Simulation summary

formula; symmetry; case; method; remark; result
α-cristobalite SiO2(101) at a hydroxyl coverage of 4.9 nm⁻² (one OH per silanol Si); -; "reaction O-SiH2(NHtBu)* + HCOOH → O-SiH2(O2CH)* + tBuNH2 (co-reactant's ligand exchange; following O-H* + SiH2(NHtBu)2 → O-SiH2(NHtBu)* + tBuNH2; the grafted Si is bonded to one O of the surface), 1.63 nm² cell"; HSE06-D3(BJ)//r2SCAN+rVV10; not checked against measurements; "initial-state adsorption energy ΔE_ads (negative if energetically favourable) -0.74 eV; reaction energy from separated reactants to separated products 0.03 eV; ΔE from infinitely separated reactants to infinitely separated products for the best of the sites tested -0.14 eV"
first transition state in the aqueous cleavage of the Si-O bond of Si(OH)3-OAl(OH)2(H2O) (a cluster model of a silicate of Al) by HF; -; "3 further explicit waters, etchant at 1 mol/L, associative path; at this point: Si-F forms"; ωB97M-V/SMD//B3LYP-D4; -; "bond order (Wiberg) of the Si–O linkage to the departing fragment 0.78; q_IAO(central Si) 1.89 e; net atomic charge of the leaving O from IAO population analysis -1.08 e; Wiberg bond index (WBI) for the incipient Si–F bond 0.28"
clean m-HfO2(-111); -; "C atom (in C9H21O3Ti; bonded to H, O and 2 C; one of 3 alike) of the adsorbed product of the step Ti(OiPr)4 → Ti(OiPr)3* + OiPr*, coverage 0.76 per nm²"; PBEsol ΔSCF on r2SCAN+rVV10 geometries; "not checked against measurements; the product may have lower forms"; core-level C 1s binding-energy shift (relative to C bonded to H, O and 2 C in gaseous Ti(OiPr)4) -0.01 eV
monolayer MoS2 capped with amorphous HfO2; -; "Hf atom (bonded to 6 O at 1.92 to 2.39 Å; 2.5 Å from the defect's centre; 6.1 Å into the amorphous HfO2 from the interface) at an O vacancy (charge +2; 4.2 Å into the amorphous HfO2 from the interface) in a stack"; HSE06 on HSE06+D3(BJ) geometries; one small model of the interface; ground-state intrinsic atomic orbital charge q_IAO of Hf 1.54 e
clean molybdenum (110) surface; -; ordered monolayer of the phosphonic acid C18H39O3P (R-PO(OH)2 → RPO3H* + ½ H2, R = octadecyl); BEEF-vdW on rev-vdW-DF2 geometries; "not checked against measurements; a small difference, which magnifies errors"; reaction energy ΔEr per molecule inserted into the monolayer (from 3.58 to 4.09 molecules/nm², negative if downhill) -3.5 eV
monoclinic ZrO2; P21/c; C on O's site next to Ge on Zr's site, charge -1, spin 1/2, on the O site with 4 Zr at a mean 2.21 Å, about C1 symmetry; HSE06 hybrid DFT; this charge is never the stable one; "total carbon spin population 0.73 electrons; total germanium spin population 0.00 electrons; total oxygen spin population 0.17 electrons; total zirconium spin population 0.10 electrons"
CH3O(ads) → CH3(ads) + O(ads) on Si-terminated Mo5Si3(110); -; -; optB88-vdW//rev-vdW-DF2; not checked against measurements; ΔE_rxn (species adsorbed separately) -0.95 eV
the reaction Ru(EtCp)2* → Ru(cyclo[C(CHCH3)CHCHCHCH])(EtCp)* + H* on Al-terminated RuAl(100) precovered with 1.9 (EtCp) per nm²; -; 1.61 nm² cell; rev-vdW-DF2; "the layer has a lower arrangement that the search missed; the layer rearranges into a higher form than its reference, and a lower one may exist; the search may have missed a lower arrangement of the layer"; "carbon-hydrogen distance in the activated complex (bond being broken) 1.55 Å; magnitude of the imaginary vibrational wavenumber at the saddle point, slab kept rigid 1327 cm⁻¹; Q_ads^TS (Bader, net) -0.66 e; ΔZPE‡ (forward) -0.18 eV"
hydroxyl-terminated wurtzite ZnO(0001) with bridging OH at a surface density of 5.6 nm⁻²; -; "surface O atom (bonded to Zn, and to Si of the adsorbate; accepting an H bond from O; 0.7 Å above the adsorbate-free surface's top heavy atom) beside reacted SiHMe3 (split into C3H9Si (on O) and H (on Zn)), coverage 0.92 per nm²"; PBEsol ΔSCF on r2SCAN+rVV10 geometries; "its lab check passed, but had no case like this; the slab has an unscreened polarization field; the slab's own field lowers the top's lines by roughly 0.2 eV against the substrate's; other products may be lower"; "O 1s BE (vs. E_vac of the adsorbate-free surface, one-point calibration to experiment) 533.44 eV; O 1s relative binding energy (substrate line set to zero) -0.09 eV"
AlN(10-10), with one NH2 on each top Al and one H on each top N; -; loss peak (mostly the scissor of NH2 bonded to Hf) in the infrared difference spectrum (after less before, reacting groups only, field normal to the surface, 20 cm-1 line width) of the step N-H* + N-Hf(NH2)3* → (N)2Hf(NH2)2* + NH3 (earlier: HfCl4 binds at N-H and loses Cl as HCl, then NH3 replaces the grafted group's Cl with NH2, releasing HCl (three times)), 0.9 nm² cell; r2SCAN+rVV10; "not checked against measurements; the product may have lower forms"; loss of infrared intensity per cell, expressed as that of a single line of equal height 32 km/mol
the transition state of the gas-phase silylation RuCl4 + SiHCl3 → Ru(SiCl3)Cl3 + HCl; -; singlet path; ωB97X-D3(BJ); -; "r(H–Cl) for the bond being formed 1.98 Å; Mayer's bond order for the nascent hydrogen-chlorine bond 0.10"
oxidation of the Si–Ge bond in the SiGe cluster model SiH2(GeH3)-GeH3 by HO2⁻ in water; -; 1 further explicit water, etchant at 1 mol/L, multistep oxidation; ωB97M-V/SMD//B3LYP-D4; "this method missed its lab check; with so few waters the barrier may be far off; ωB97M-V's barriers for Ge and SiGe are far above those from measured etch rates"; "maximum Gibbs energy rise from the reactants or any minimum to a later transition state at 25 °C 38.6 kJ/mol; log10 of the Eyring rate constant per bond (s⁻¹) at 25 °C and 1 M etchant 6.0; per-bond log_10(k_TST/L mol⁻¹ s⁻¹) at 25 °C in the dilute limit 6.0"
Ti2CN; No. 141; Nb interstitial defect (Nb_i), an ordered alloy; r2SCAN meta-GGA; "not checked against measurements; it pushes an atom of Ti off its site"; dissolution energy of Nb, referenced to bulk Nb 9.26 eV
H abstraction from one dmpd ligand, Ru(dmpd)2* → Ru(CH3C(CH2)CHC(CH2)CH2)(dmpd)* + H*, on NH-covered Ru(10-15) (5.9 nm⁻²); -; 1.69 nm² cell, dmpd: 2,4-dimethylpentadienyl; harmonic transition-state theory on RPBE//rev-vdW-DF2; "the layer rearranges into a higher form than its reference, and a lower one may exist; the search may have missed a lower arrangement of the layer; may be too fast, as any rise to the separated fragments isn't counted; the reactant is unbound in this method, so this means little"; "log₁₀ of the forward rate constant kf (s⁻¹) at 200 °C 7.1; log₁₀ of the forward rate constant kf (s⁻¹) at 300 °C 8.2; log₁₀ of the forward rate constant kf (s⁻¹) at 400 °C 8.9"
diamond-cubic Ge; Fd-3m; Al on Ge's site next to N on Ge's site, net spin 0 μB at charge 0 and 1 μB at charge -1; HSE06 hybrid DFT; "one charge is never the lowest (negative U); from an extrapolated curve; such values missed their lab check"; "structural relaxation energy of the q = -1 state from the atomic positions of the q = 0 state 0.27 eV; S (q = -1, from the q = 0 geometry) 24"
3C-SiC; No. 216; substitutional Cu on the Si site (CuSi), 3C polytype, charge -1, spin 1, about C3v symmetry, nucleus: C with 3 Si at 1.84 to 1.86 Å and 1 Cu at 2.02 Å, 2.02 Å from the atom with the most spin, mean of 3 alike; PBEsol on HSE06 geometries; -; "A_iso(¹³C) 20.1 MHz; b(¹³C) (where A∥ = a + 2b) 12.4 MHz; ∫(ρ↑ − ρ↓) dV over the atom's Voronoi cell 0.285 electrons"